Calculated properties

Within DFT (LDA), NbW(001) surface [P4/nmm, no. 129] (slab thickness = 6.5 Å) (remark: doubtful: it includes the strain energy of another functional's geometry) is found to have a surface energy of 3.33 J/m2.

Ta2TiO6(001) surface [P4_2/mnm, no. 136] (slab thickness = 8.9 Å) was studied in MACE-MPA-0 (machine-learned potential), where its surface energy equals 1.16 J/m2.

Within r2SCAN+D3(BJ)-ATM, YScAsTe(11-20) surface [R3m, no. 160] (slab thickness = 8.0 Å) is found to have a surface energy of 1.23 J/m2.

Within DFT-PBEsol, CaAlSiH(11-20) surface [P3m1, no. 156] (slab thickness = 10.3 Å) is found to have a surface energy of 1.05 J/m2.

CaHf4Zn5(101) surface [P4/mmm, no. 123] (slab thickness = 13.0 Å) was studied in r2SCAN-L (remark: doubtful: it includes the strain energy of another functional's geometry), where its surface energy equals 1.69 J/m2.

The (001) surface of Au5Ag6Cu [Immm] (6.0 Å film) was studied in vdW-DF2 (remark: doubtful: it includes the strain energy of another functional's geometry), where its surface energy equals 0.50 J/m2.

The (010) surface of HfTiNi2 [P21/m] (4.0 Å film) was studied in DFT-r2SCAN, where its surface energy equals 2.19 J/m2.

Within DFT-HSE06, BaLa2Zn3(110) surface [P4/mmm, no. 123] (slab thickness = 5.3 Å) (remark: doubtful: it includes the strain energy of another functional's geometry) is found to have a surface energy of 0.70 J/m2.

The (100) surface of Co4Ni3 [Immm] (3.6 Å film) was studied in vdW-DF-cx (remark: doubtful: it includes the strain energy of another functional's geometry), where its surface energy equals 3.32 J/m2.

BaIr2(001) surface [P4_332, no. 212] (slab thickness = 5.0 Å) was studied in SevenNet-l3i5 (machine-learned potential), where its surface energy equals 1.33 J/m2.

Within DFT-PBEsol, Ga2Al3AsSb4(010) surface [Cm, no. 8] (slab thickness = 6.4 Å) is found to have a surface energy of 0.64 J/m2.

The (001) surface of FrCdI3 [C2/m] (18.2 Å film) was studied in PET-MAD-S 1.6 (machine-learned potential), where its surface energy equals 0.07 J/m2.

Rh3Ni(111) surface [Pm-3m, no. 221] (slab thickness = 6.4 Å) was studied in DFT (LDA) (remark: doubtful: it includes the strain energy of another functional's geometry), where its surface energy equals 2.57 J/m2.

Ag2CuSbSe4(100) surface [I-42m, no. 121] (slab thickness = 5.7 Å) was studied in rev-vdW-DF2 (remark: doubtful: it includes the strain energy of another functional's geometry), where its surface energy equals 0.47 J/m2.

Within PBEsol+D3(BJ), CdZnSSe(110) surface [Pmn2_1, no. 31] (slab thickness = 14.0 Å) (remark: doubtful: it includes the strain energy of another functional's geometry) is found to have a surface energy of 0.59 J/m2.

Within EAM (force field), D0a MoNi3(001) surface (slab thickness = 4.4 Å) is found to have a surface energy of 1.73 J/m2.

Within MACE-MPA-0 (machine-learned potential), ordered Sr0.375Ca0.625(11-20) surface [R-3m, no. 166] (slab thickness = 10.0 Å) is found to have a surface energy of 0.39 J/m2.

CaV2Ga4(101) surface [I4/mmm, no. 139] (slab thickness = 12.1 Å) was studied in DFT-HSE06 (remark: doubtful: it includes the strain energy of another functional's geometry), where its surface energy equals 1.57 J/m2.

The (11-20) surface of RhPd [P3m1] (6.8 Å film) was studied in r2SCAN+SOC (remark: doubtful: it includes the strain energy of another functional's geometry), where its surface energy equals 2.09 J/m2.

Ga2AlNP2(100) surface [I-4m2, no. 119] (slab thickness = 3.6 Å) was studied in DFT-PBEsol, where its surface energy equals 0.68 J/m2.

Sc2Ge2Te5(010) surface [Cm, no. 8] (slab thickness = 8.8 Å) was studied in DFT-PBEsol, where its surface energy equals 0.33 J/m2.

Hf2RuSi2(010) surface [C2/m, no. 12] (slab thickness = 4.0 Å) was studied in HISS (remark: doubtful: it includes the strain energy of another functional's geometry), where its surface energy equals 2.66 J/m2.

HfGa2-type TiAl2(001) surface (slab thickness = 18.1 Å) was studied in MACE-MPA-0 (machine-learned potential), where its surface energy equals 1.67 J/m2.

Within DFT-r2SCAN, Nb4Ru5Co(110) surface [C2/m, no. 12] (slab thickness = 11.9 Å) is found to have a surface energy of 2.80 J/m2.

Within DFT-PBEsol, Y2IrNi(100) surface [P2_1/m, no. 11] (slab thickness = 5.2 Å) is found to have a surface energy of 1.04 J/m2.

Nb3Ge2(100) surface [P4/mbm, no. 127] (slab thickness = 6.8 Å) was studied in optB88-vdW (remark: doubtful: it includes the strain energy of another functional's geometry), where its surface energy equals 2.14 J/m2.

Within BEEF-vdW, the (10-10) surface of Ca6PdBi2 [P-62m] (7.2 Å film) (remark: doubtful: it includes the strain energy of another functional's geometry) is found to have a surface energy of 0.54 J/m2.

NbMo3(110) surface [Fm-3m, no. 225] (slab thickness = 11.2 Å) was studied in DFT-PBEsol, where its surface energy equals 3.04 J/m2.

Within DFT-r2SCAN, WPt3Cu2(110) surface [P4/mmm, no. 123] (slab thickness = 7.8 Å) is found to have a surface energy of 2.32 J/m2.

Within HISS, the (110) surface of NbPt2 [I4/mmm] (11.9 Å film) (remark: doubtful: it includes the strain energy of another functional's geometry) is found to have a surface energy of 2.01 J/m2.

Within WC, BaLaPd2Sb2(11-20) surface [P-3m1, no. 164] (slab thickness = 9.1 Å) (remark: doubtful: it includes the strain energy of another functional's geometry) is found to have a surface energy of 0.86 J/m2.

The (100) surface of alpha-YSF [P4/nmm] (9.3 Å film) was studied in DFT-HSE06, where its surface energy equals 0.75 J/m2.